Simulation summary

At the RPBE level, Pd5B [P2_1/c] (face: (2 2 -1)) (remark: on (22−1)) shows a RPBE potential of zero charge U_PZC of 0.13 V and a RPBE electric double-layer capacitance of 15.8 μF/cm². According to RPBE, L12 CoNi3 (remark: on (111)) has a RPBE potential of zero charge U_PZC of 0.09 V and a RPBE electric double-layer capacitance of 17.0 μF/cm².